First-principles data

Compound	Symmetry	System	Method	Remark	Result
CoNiCu	P3m1	(11-20) slab, 5.0 Å film	GGA-PBE	-	electronic density of states near the Fermi level (within about 0.2 eV) 1.175 states/eV per atom; spin polarization ratio near the Fermi energy -71.66 %; largest single-site spin moment (m_max) 1.882 μ_B
1T-PtSe2	P-3m1	neutral H interstitial, under +1.5% of biaxial strain in the (0001) plane, 27-atom cell	PBE+D3(BJ)	-	electronic density of states near the Fermi level (within about 0.4 eV) 0.278 states/eV per atom
CdZnIn4O8	F-43m	neutral In self-interstitial, 28-atom cell, from the pure elements	GGA-PBEsol	doubtful	ΔEf 3.6 eV
Y2TaNbO8	P1	substitutional P on the O site (site 3 of 8), 1 in 16	HSE06@PBE	-	calculated gap between the highest occupied and lowest unoccupied levels 1.373 eV; net spin magnetization integrated over the cell 1 μ_B; largest single-site spin moment (m_max) 0.194 μ_B
Na2Al2SiGe	P4mm	neutral Na-on-Ge antisite defect, 24-atom cell	r²SCAN	-	electronic density of states near the Fermi level (within about 0.4 eV) 0.207 states/eV per atom
Li2AuCd	Fm-3m	Hg substituting for Au, 25% Hg	r²SCAN	doubtful	electronic density of states near the Fermi level (within about 0.4 eV) 0.319 states/eV per atom
TiIrO4	-	(100) film, about 10 Å thick ({110} on the underlying tetragonal axes)	GGA-PBEsol	-	electron work function 5.9 eV
GeSnO4	Cmmm	(010) surface, 10.0 Å film	GGA-PBE	-	surface energy per unit area 1.0 J/m2